First-principles data

a (100)-oriented tetragonal Hf4Rh3Zn surface (I4/mmm) (11.6 Å slab) was studied in hybrid DFT (HSE06) (remark: doubtful: it includes the strain energy of another functional's geometry), where its γ_surf equals 1.57 J m⁻².

a (10-10)-oriented hexagonal La3RhPt2Sn3 surface (P-62m) (19.7 Å slab) was studied in MS-PBEl (remark: doubtful: it includes the strain energy of another functional's geometry), where its γ_surf equals 1.12 J m⁻².

Within PET-OMat-S (machine-learned potential), a (100)-oriented orthorhombic Ga2BN3 surface (Imm2) (7.4 Å slab) is found to have a γ_surf of 1.32 J m⁻².

Within MACE-MPA-0 (machine-learned potential), the (10-11) surface of Ti2Cr2C3 (R-3m) (12.7 Å film) is found to have a γ_surf of 3.07 J m⁻².

a (11-20)-oriented rhombohedral AuCu5Sn6 surface (R-3) (3.6 Å slab) was studied in DFT (PBEsol), where its γ_surf equals 0.76 J m⁻².

a (11-20)-oriented rhombohedral LuTlPo2 surface (R-3m) (8.8 Å slab) was studied in HSE12s (remark: doubtful: it includes the strain energy of another functional's geometry), where its γ_surf equals 0.39 J m⁻².

Within DFT (r2SCAN), a (010)-oriented monoclinic Y2CoSi2 surface (C2/m) (6.1 Å slab) is found to have a γ_surf of 1.78 J m⁻².

a (100)-oriented orthorhombic Pd3Bi surface (Pmma) (11.7 Å slab) was studied in hybrid DFT (HSE06) (remark: doubtful: it includes the strain energy of another functional's geometry), where its γ_surf equals 0.92 J m⁻².

Within hybrid DFT (HSE06), a (110)-oriented tetragonal NbAu2Zn3 surface (P4/mmm) (8.1 Å slab) (remark: doubtful: it includes the strain energy of another functional's geometry) is found to have a γ_surf of 1.30 J m⁻².

Within DFT (PBEsol), a (110)-oriented monoclinic CsBiN surface (C2/m) (9.2 Å slab) is found to have a γ_surf of 0.21 J m⁻².

The (11-20) surface of Sr3InO (P63/mmc) (10.9 Å film) was studied in MACE-MPA-0 (machine-learned potential), where its γ_surf equals 0.58 J m⁻².

The (010) surface of RhNi3Si2 (Pmc21) (13.8 Å film) was studied in DFT (PBEsol), where its γ_surf equals 2.44 J m⁻².